First-principles data

Crystal & Case & Theory & Remark & Result \\
\hline
otherwise H-covered Si0.5Ge0.5(001)-2×1, strained to the lattice of Si (−2.0%) & reaction SiH2Cl2(g) → SiH2Cl* + Cl* (dissociative adsorption) at the two atoms of one dimer (bare Ge and bare Ge), 2.36 nm² cell & r2SCAN+rVV10 & one random arrangement of the alloy & zero-point correction to E$_{a}$ from the adsorbed state -0.02 eV; zero-point correction to E$_{TS}$, with the separated reactants as the zero of energy -0.01 eV; change in zero-point energy on adsorption, before reaction 0.01 eV; change in zero-point energy from the separated reactants to the product 0.01 eV \\
α-cristobalite SiO2(101) with 4.9 single silanols per nm² & reaction O-TaCl4* + NH3 → O-TaCl3(NH2)* + HCl (co-reactant's ligand exchange; following O-H* + TaCl5 → O-TaCl4* + HCl; the grafted Ta is bonded to one O and one OH of the surface), 1.63 nm² cell & r2SCAN+rVV10 & - & zero-point correction to E$_{a}$ from the adsorbed state -0.18 eV; zero-point correction to E$_{TS}$, with the separated reactants as the zero of energy -0.06 eV; change in zero-point energy on adsorption, before reaction 0.12 eV; zero-point vibrational energy (ZPVE) correction to the reaction energy between separated reactants and separated products -0.11 eV \\
Ge(001)-(2×1):Cl surface, apart from the reacting sites & reaction GeH4(g) → GeH3* + H* (dissociative adsorption) at the two atoms of one dimer (bare Ge and bare Ge), periodic surface cell, 2.56 nm² & r2SCAN+rVV10 & - & zero-point correction to E$_{a}$ from the adsorbed state -0.13 eV; zero-point correction to E$_{TS}$, with the separated reactants as the zero of energy -0.11 eV; change in zero-point energy on adsorption, before reaction 0.02 eV \\
β-Si3N4(0001) with 6.0 NH2 and 6.0 NH per nm² & reaction Hf-N-H* + TaCl5 → Hf-N-TaCl4* + HCl (next cycle's ligand exchange; following N-H* + HfCl4 → N-HfCl3* + HCl and then N-HfCl3* + NH3 → N-HfCl2(NH2)* + HCl and then N-HfCl2(NH2)* + NH3 → N-HfCl(NH2)2* + HCl and then N-HfCl(NH2)2* + NH3 → N-Hf(NH2)3* + HCl; the grafted Hf is bonded to one N and two NH2 of the surface), 1.50 nm² cell & r2SCAN+rVV10 & other bonds change too & zero-point correction to E$_{a}$ from the adsorbed state -0.23 eV; change in zero-point energy on adsorption, before reaction 0.15 eV \\